Simulation summary

Crystal	Space group	System	Method	Remark	Result
Al(Me-amd)I adsorbed on Al-terminated NiAl(100)	-	Me-amd: N,N'-dimethylacetamidinate	rev-vdW-DF2	some starts fell apart, so it may be short-lived	shortest Al-Al bond length at the adsorbate/surface interface 2.50 Å; minimum adsorbate–surface N–Al distance 2.00 Å; minimum adsorbate–surface C–Al distance 2.04 Å; d(Al–N) in the adsorbate 1.96 Å; longest carbon-nitrogen bond length in the adsorbate 1.56 Å; d(Al–C) in the adsorbate 2.51 Å
4H-SiC	P63mc	Cl on C's site next to Mg on Si's site, 4H polytype, charge 0, spin 1/2, on the hexagonal site of C and the quasi-cubic site of Si, about C1 symmetry	r²SCAN on HSE06 geometries	-	total spin population on the C atoms 0.28 electrons; total spin population on the Cl atoms 0.02 electrons; total spin population on the Mg atoms 0.00 electrons; total spin population on the Si atoms 0.70 electrons